crystal & space group & theory & deformation potential constant for holes [eV] \\
\hline
ordered Mg0.5Cd0.5Te0.5Se0.5 & No. 160 & strained cells' levels (r2SCAN, without spin-orbit coupling) & 2.6 \\
MgBeGe2P4 & No. 82 & strained cells' levels (r2SCAN, without spin-orbit coupling) & 2.3 \\
BaSiN2 & Cmce & strained cells' levels (r2SCAN, without spin-orbit coupling) & 3.0 \\
SrCuScTe3 & No. 63 & strained cells' levels (r2SCAN, without spin-orbit coupling) & 1.9 \\
MoTeSe & P-3m1 & strained cells' levels (r2SCAN, without spin-orbit coupling) & 3.4 \\